Simulation summary

## MnB2 (P6/mmm), N substituting for B, 1 in 16
HSE06 results
density of states within about 0.4 eV of the Fermi energy: 0.109 states/eV per atom
total magnetization of the cell: 0.000 Bohr magnetons
maximum site-projected spin moment: 3.315 Bohr magnetons

## SnY4PTe2 (P2/m, monoclinic)
HLE17 results
density of states within about 0.4 eV of the Fermi energy: 0.336 states/eV per atom

## PtTaSe2Te2 (P-3m1, trigonal)
HSE06 results
density of states within about 0.4 eV of the Fermi energy: 0.284 states/eV per atom

## WV3 (P4/mmm, tetragonal), neutral vanadium-on-W antisite defect, 32-atom host supercell
r2SCAN results
density of states within about 0.4 eV of the Fermi energy: 1.337 states/eV per atom

## MnZr3Sc3As2 (P31m, trigonal), neutral Zr self-interstitial (Zr_i), 27-atom host supercell
PBEsol results
density of states within about 0.4 eV of the Fermi energy: 0.944 states/eV per atom

## W2N3 (Cm, monoclinic)
HSE06 results
remark: doubtful: the average over energy may be far from the value at the Fermi level itself, and can even change the other way
density of states within about 0.4 eV of the Fermi energy: 0.044 states/eV per atom

## SnPd2Te3Se3 (Cm, monoclinic), neutral Se vacancy (V_Se) (next to 2 Pd and 1 Sn), 27-atom host supercell
r2SCAN results
density of states within about 0.4 eV of the Fermi energy: 0.437 states/eV per atom

## rock-salt InP (Fm-3m, cubic)
LDA results
remark: doubtful
density of states within about 0.4 eV of the Fermi energy: 0.424 states/eV per atom

## Al3Ga3P5Sb (P3m1, trigonal), neutral Ga vacancy (V_Ga) (site 1 of 3), 36-atom host supercell
PBEsol results
density of states within about 0.4 eV of the Fermi energy: 0.214 states/eV per atom

## Ta3Ti5C4 (Cm, monoclinic)
PBEsol results
density of states within about 0.4 eV of the Fermi energy: 0.630 states/eV per atom

## SnIr (P-3m1, trigonal)
HSE06 results
density of states within about 0.4 eV of the Fermi energy: 0.305 states/eV per atom

## Zr2CoNi (P21/m), Al substituting for Co, 12.5% Al
HSE06 results
density of states within about 0.4 eV of the Fermi energy: 0.546 states/eV per atom